Calculated properties

- Mg2YSnN (P4/mmm): LDA average DOS within approximately ±0.4 eV of the Fermi level 0.100 states/eV per atom
- Sc8C3O (R-3m, #166), neutral O vacancy, 48-atom cell: SOGGA average DOS within approximately ±0.4 eV of the Fermi level 0.770 states/eV per atom
- Pt6CoFe (Fm-3m, #225): HISS average DOS within approximately ±0.4 eV of the Fermi level 0.331 states/eV per atom, near-EF spin polarization 11.36 %, largest on-site spin moment 3.842 Bohr magnetons
- AlHf3C (Cmcm, #63): WC average DOS within approximately ±0.4 eV of the Fermi level 0.576 states/eV per atom